Within r²SCAN, tetragonal BaMg₂GaSi (I4mm, No. 107) is found to have a ρ (I ∥ a) at 300 K of 18 μΩ cm and a c-axis resistivity at 300 K of 38 μΩ cm. trigonal Fe₂Al (P3̄m1, No. 164) was studied in GGA-PBEsol, where its ρ (I ∥ a) at 300 K equals 7.3 μΩ cm and its c-axis resistivity at 300 K equals 9.8 μΩ cm. orthorhombic Y₂B₃C₂ (Cmmm, No. 65) was studied in r²SCAN, where its ρ (I ∥ a) at 300 K equals 22 μΩ cm, its electrical resistivity along the b axis at 300 K equals 16 μΩ cm and its c-axis resistivity at 300 K equals 31 μΩ cm. Within r²SCAN, orthorhombic ZrMoSi (Pnma, No. 62) is found to have a ρ (I ∥ a) at 300 K of 33 μΩ cm, an electrical resistivity along the b axis at 300 K of 53 μΩ cm and a c-axis resistivity at 300 K of 40 μΩ cm. tetragonal Pt₅ZnP (P4/mmm, No. 123) was studied in PBEsol with spin–orbit coupling, where its ρ (I ∥ a) at 300 K equals 25 μΩ cm and its c-axis resistivity at 300 K equals 31 μΩ cm. Within PBEsol with spin–orbit coupling, tetragonal ScAu₄ (I4/m, No. 87) is found to have a ρ (I ∥ a) at 300 K of 11 μΩ cm and a c-axis resistivity at 300 K of 10 μΩ cm. Within r²SCAN, tetragonal Ti₄WIr₃ (I4/mmm, No. 139) is found to have a ρ (I ∥ a) at 300 K of 28 μΩ cm and a c-axis resistivity at 300 K of 51 μΩ cm. Within r²SCAN, orthorhombic TiGe (Pnma, No. 62) is found to have a ρ (I ∥ a) at 300 K of 32 μΩ cm, an electrical resistivity along the b axis at 300 K of 30 μΩ cm and a c-axis resistivity at 300 K of 29 μΩ cm. Measurements on it find a resistivity of 152.2 μΩ cm (298 K).